{"formula": "tetragonal calcium difluoride", "sg": "I4/mmm", "case": "O_F, under -2% of biaxial strain in the (001) plane, 25% O", "xc": "DFT-PBEsol", "net spin moment of the cell [μB]": 1, "largest spin moment on one atom [μB]": 0.682}
{"formula": "Ge3Si", "sg": "R-3m", "case": "Al substituting for Si, 1 in 8", "xc": "DFT-PBE", "substitution energy [eV]": 0.38}
{"formula": "(110)-oriented zinc blende gallium monoarsenide surface", "sg": "F-43m", "case": "6.1 Å film", "xc": "DFT-PBEsol", "electron affinity [eV]": 4.68, "experiment": "electron affinity 4.07 eV (single crystal, (110) face, photoelectric threshold minus gap)"}
{"formula": "ordered HfSe0.5S0.5Te", "case": "two-dimensional structure", "xc": "DFT-HSE06", "remark": "doubtful: it includes the strain energy of another functional's geometry", "energy of mixing from HfSeTe and HfSTe as such sheets [meV/atom]": -2.890}
{"formula": "trigonal Ga6P5As", "sg": "P3m1", "case": "Ge_P (site 5 of 5), 20% Ge", "xc": "DFT-r2SCAN", "lattice constant a [Å]": 3.864, "lattice constant c [Å]": 19.55, "mean distance from the doped site to its 4 nearest neighbours [Å]": 2.482, "change in volume per atom [%]": 2.012}
{"formula": "(100)-oriented orthorhombic CoNi2Si6 surface", "sg": "Immm", "case": "3.8 Å film", "xc": "DFT-r2SCAN", "work function [eV]": 4.67}
{"formula": "(110)-oriented B2 NiMn surface", "case": "16.3 Å film", "xc": "DFT-PBEsol", "density of states within about 0.2 eV of the Fermi level [states/eV per atom]": 0.702, "spin polarisation near the Fermi level [%]": -38.93, "largest spin moment on one atom [μB]": 3.576}
{"formula": "(010)-oriented orthorhombic Ga2AlPAs2 surface", "sg": "Imm2", "case": "11.9 Å film", "xc": "PBEsol+D3", "surface energy [J/m2]": 0.84}
{"formula": "trigonal TiSi5C6", "sg": "P3m1", "case": "neutral H_i, 48-atom cell, from the pure elements", "xc": "PET-OMat-S (machine-learned potential)", "defect formation energy [eV]": 0.18}
{"formula": "monoclinic PdTaNbS6", "sg": "Cm", "case": "neutral H_i, 27-atom cell, from the pure elements", "xc": "r²SCAN+D3(BJ)", "defect formation energy [eV]": 0.10}
{"formula": "monoclinic Ag4Pb2HfSnSe8", "sg": "C2", "xc": "SevenNet-l3i5 (machine-learned potential)", "volume [Å³/atom]": 31.3}
{"formula": "(100)-oriented monoclinic RuCoSi2 surface", "sg": "P21", "case": "13.8 Å film", "xc": "SevenNet-0 (machine-learned potential)", "surface energy [J/m2]": 1.86}
{"formula": "In2PAs", "sg": "I-42d", "xc": "PBE+D3(BJ)", "remark": "doubtful: it includes the strain energy of another functional's geometry", "energy of formation [eV/atom]": -0.19}
{"formula": "low quartz (silicon(IV) oxide)", "case": "(0001)-oriented surface, 5.5 Å film", "xc": "PW91", "calculated band gap [eV]": 3.59, "experiment": "bulk SiO2 (quartz, P3121): band gap 9.0 eV (approximate)"}
{"formula": "Ti2CN", "sg": "R-3m", "case": "(10-10) surface, 3.5 Å film", "xc": "DFT-PBEsol", "density of states within about 0.2 eV of the Fermi level [states/eV per atom]": 0.374}
{"formula": "trigonal Na2Pb7", "sg": "P-3m1", "xc": "PET-OMAD-S (machine-learned potential)", "remark": "doubtful: it relaxed to a cell whose proportions differ from the given one's by over 8%", "elastic constant C11 [GPa]": 28.75, "elastic constant C12 [GPa]": 26.79, "elastic constant C13 [GPa]": 22.37, "elastic constant C33 [GPa]": 27.10, "elastic constant C44 [GPa]": -4.27, "highest zone-centre vibration of the computed cell [cm⁻¹]": 90.51}
{"formula": "cubic Sr2ZrPbO6", "sg": "Fm-3m", "xc": "DFT-PBEsol", "shear modulus (Hill average) [GPa]": 71.06, "Young's modulus (Hill average) [GPa]": 183.3, "elastic constant C11 [GPa]": 280.7, "elastic constant C12 [GPa]": 78.12, "elastic constant C44 [GPa]": 55.87, "highest zone-centre vibration of the computed cell [cm⁻¹]": 797.3}
{"formula": "D022 NbAl3", "sg": "I4/mmm", "xc": "PET-OMAD-S (machine-learned potential)", "volume [Å³/atom]": 15.7}
{"formula": "(001)-oriented B27 titanium monosilicide surface", "case": "5.0 Å film", "xc": "DFT-PBE", "surface energy [J/m2]": 2.37}
{"formula": "LaCu2Ge2", "sg": "I4/mmm", "case": "(100) surface, 6.4 Å film", "xc": "DFT-PBE", "surface energy [J/m2]": 1.28}
{"formula": "SnPbSeTe", "sg": "P4/nmm", "case": "(100) surface, 6.6 Å film", "xc": "LAK", "ionization energy [eV]": 4.24}
{"formula": "monoclinic ordered Sn0.5Ge1.5SiN4", "sg": "Pm", "case": "neutral V_N (site 4 of 8), 28-atom cell", "xc": "BLYP+D3", "remark": "doubtful", "calculated widest gap near the Fermi level [eV]": 1.063}
{"formula": "monoclinic SnZrGe2Si2N8", "sg": "Pm", "xc": "AM05", "calculated widest gap near the Fermi level [eV]": 1.849, "calculated gap between filled and empty levels [eV]": 1.849}
{"formula": "PdAu", "sg": "R-3m", "case": "Ag substituting for Au, under +0.8% of biaxial strain in the (0001) plane ({111} on the underlying cubic axes), 1 in 16", "xc": "DFT-PBEsol", "remark": "doubtful", "substitution energy [eV]": -0.05}
{"formula": "rock-salt SnSe", "sg": "Fm-3m", "case": "(110) surface, 14.7 Å film", "xc": "DFT-r2SCAN", "surface energy [J/m2]": 0.34}
{"formula": "PtPdGe2", "sg": "Pmn21", "case": "neutral O interstitial, 32-atom cell", "xc": "DFT-r2SCAN", "density of states within about 0.4 eV of the Fermi level [states/eV per atom]": 0.270}
{"formula": "ZrNi4As2", "sg": "P42/mnm", "case": "(001) surface, 3.7 Å film", "xc": "DFT-PBEsol", "surface energy [J/m2]": 1.74}
{"formula": "orthorhombic ordered GaP0.4As0.6", "sg": "Imm2", "xc": "GLLB-SC", "hole mass (harmonic mean over directions) [m_e]": 0.188}
{"formula": "hexagonal NbWS2Te2", "sg": "P-6m2", "case": "In_W, 1 in 4", "xc": "optB88-vdW", "density of states within about 0.4 eV of the Fermi level [states/eV per atom]": 0.700}
{"formula": "triclinic NbW3S2Se6", "sg": "P1", "case": "neutral V_W (site 1 of 3), 24-atom cell", "xc": "DFT-r2SCAN", "density of states within about 0.4 eV of the Fermi level [states/eV per atom]": 0.427}
{"formula": "(110)-oriented rock salt lithium iodide surface", "case": "8.5 Å film", "xc": "DFT-PBE", "surface energy [J/m2]": 0.14}
{"formula": "Au3Cu", "sg": "P4/mmm", "case": "(110) surface, 6.1 Å film", "xc": "DFT-PBEsol", "calculated band gap [eV]": 0.00, "experiment": "bulk Au3Cu (ordered L1_2, Pm-3m): band gap 0 eV (metallic, no gap)"}